DFT results

Formula; System; Functional; Remark; Change in energy [meV/Å²]
monolayer H-MoTe2 on a polar monolayer of α-In2Se3; 2×2 on √3×√3 cells, rotated by 30°, the polar layer strained to fit, as the polar layer's dipole switches from away from H-MoTe2 to toward it; rev-vdW-DF2; "not checked against measurements; rough, as the gap is nearly or fully closed; sensitive to the choice of valence shells"; 1.83
single-layer ZrSe2 stacked on polar single-layer Ga2Se3 with the α-In2Se3 structure; 1×1 on 1×1 supercell, polar layer strained to match, on reversing its polarization from pointing away from ZrSe2 to pointing toward it; rev-vdW-DF2; "not checked against measurements; rough, as the gap is nearly or fully closed; sensitive to the choice of valence shells"; 0.66